Calculations on the reaction Ru(tmm)(CO)3 → Ru(tmm)(CO)2* + CO (Ru(tmm)(CO)3 = tricarbonyl(trimethylenemethane)ruthenium) at a full inhibitor layer of (dimethylamino)trimethylsilane (bound by SiMe3(NMe2) + H* → SiC3H9* + C2H7N; 3.1 per nm²), less one molecule per cell, on hydroxylated (-111) surface of monoclinic HfO2 with terminal and bridging OH coverages of 2.3 and 2.3 nm⁻², respectively (in-plane cell area 1.31 nm²) with HSE06-D3(BJ)//r²SCAN+rVV10 (remark: not checked against measurements; the reference layer relaxed to a lower form) yield an apparent barrier (transition state vs. separated reactants) of 1.95 eV, an activation barrier from the adsorbed state of 2.55 eV, an inhibitor-induced shift in transition-state energy (inhibited minus uninhibited surface, each at its best site) of 1.34 eV, a ΔE_rxn (separated reactants → adsorbed products) of 1.70 eV and a reaction energy from the separated reactants to the separated products of 1.71 eV.
With optB88-vdW//r²SCAN+rVV10, we obtain for the reaction Hf(NMe2)4 → Hf(NMe2)3* + NMe2* (Hf(NMe2)4 = tetrakis(dimethylamido)hafnium) at a full inhibitor layer of octylphosphonic acid (bound by OctPO3H2 → PC8H18O3* + ½ H2; 5.4 per nm²), less one molecule per cell, on bare W(110) surface (in-plane cell area 1.48 nm²) (remark: not checked against measurements; a surface atom is drawn up, over an unknown barrier; from a constrained structure, not a true saddle; the inhibitors move aside, over an unknown barrier; the reference layer relaxed to a lower form) an apparent barrier (transition state vs. separated reactants) of 9.28 eV, an activation barrier from the adsorbed state of 10.02 eV and an inhibitor-induced shift in transition-state energy (inhibited minus uninhibited surface, each at its best site) of 12.25 eV.
Calculations on the reaction O-H* + Ir(MeCp)(chd) → O-Ir(chd)* + MeCpH (Ir(MeCp)(chd) = (1,3-cyclohexadiene)(methylcyclopentadienyl)iridium) at a full inhibitor layer of (dimethylamino)trimethylsilane (bound by SiMe3(NMe2) + H* → SiC3H9* + C2H7N; 2.8 per nm²), less one molecule per cell, on amorphous SiO2 surface bearing 4.1 OH groups per nm² (in-plane cell area 1.45 nm²) with optB88-vdW//r²SCAN+rVV10 (remark: not checked against measurements; one patch of a glass that a learned potential made; the slab has a lower form) yield an apparent barrier (transition state vs. separated reactants) of 0.90 eV, an activation barrier from the adsorbed state of 1.84 eV, an inhibitor-induced shift in transition-state energy (inhibited minus uninhibited surface, each at its best site) of 0.53 eV, a ΔE_rxn (separated reactants → adsorbed products) of 0.21 eV and a reaction energy from the separated reactants to the separated products of 1.01 eV.
With rev-vdW-DF2//r²SCAN+rVV10, we obtain for the reaction [C4H7O2]* + Ru(EtCp)2 → EtCp* + [C4H7O2]Ru(EtCp)* (Ru(EtCp)2 = bis(ethylcyclopentadienyl)ruthenium) at a full inhibitor layer of butanoic acid (bound by nPrCOOH → C4H7O2* + ½ H2; 5.6 per nm²), less one molecule per cell, on bare TiN(100) (1.78 nm² cell) (remark: not checked against measurements; a lower path may exist; from a constrained structure, not a true saddle) an apparent barrier (transition state vs. separated reactants) of 5.36 eV and an activation barrier from the adsorbed state of 5.99 eV.
Calculations on the reaction HfCp(NMe2)3 → C11H22HfN3* + H* (by C-H scission; HfCp(NMe2)3 = (cyclopentadienyl)tris(dimethylamido)hafnium) at a full inhibitor layer of (dimethylamino)dimethyl(octyl)silane (bound by SiMe2(nOct)(NMe2) → SiC12H28N* + ½ H2; 1.3 per nm²), less one molecule per cell, on bare Cu(111) surface (in-plane cell area 1.48 nm²) with optB88-vdW//r²SCAN+rVV10 (remark: not checked against measurements) yield an apparent barrier (transition state vs. separated reactants) of -0.86 eV, an activation barrier from the adsorbed state of 0.74 eV, an inhibitor-induced shift in transition-state energy (inhibited minus uninhibited surface, each at its best site) of -0.33 eV and a ΔE_rxn (separated reactants → adsorbed products) of -1.12 eV.
Calculations on the reaction [C6H6N]* + Hf(MeCp)2Me2 → Me* + [C6H6N]Hf(MeCp)2Me* (Hf(MeCp)2Me2 = dimethylbis(methylcyclopentadienyl)hafnium) at a full inhibitor layer of aniline (bound by aniline → C6H6N* + ½ H2; 1.9 per nm²), less one molecule per cell, on bare Ru(0001) (1.57 nm² cell) with r²SCAN+rVV10 (remark: not checked against measurements; from a constrained structure, not a true saddle; the true top may be higher) yield an apparent barrier (transition state vs. separated reactants) of -1.18 eV.
Calculations on the reaction MoO2Br2 → MoOBr2* + O* at a full inhibitor layer of acetylacetone (enol) (bound by Hacac → C5H7O2* + ½ H2; 3.3 per nm²) on bare Mo(110) surface (in-plane cell area 1.54 nm²) with r²SCAN+rVV10 (remark: not checked against measurements; the top may be a constrained point on the way into the layer) yield an apparent barrier (transition state vs. separated reactants) of -0.38 eV and an inhibitor-induced shift in transition-state energy (inhibited minus uninhibited surface, each at its best site) of 5.19 eV.